DFT results

Crystal & Space group & System & Theory & Remark & Electron affinity χ [eV] & lab value \\
\hline
Nb$_2$O$_5$ & P2$_1$/m & 2D sheet, 2 layers & PBE+D3(BJ) & - & 6.48 & Nb2O5 (phase not stated): electron affinity 4.33 eV \\
Cs$_2$S$_3$(100) slab & Cmc2$_1$ & 15.7 Å film & PBE & - & 2.76 & - \\
HfSiC$_2$(11$\bar{2}$0) slab & R3m & 9.9 Å film & r2SCAN & - & 2.80 & - \\
WSSe & - & neutral vacancy on the Se sublattice in a sheet, 36-atom cell & HSE06@PBE & doubtful & 4.21 & - \\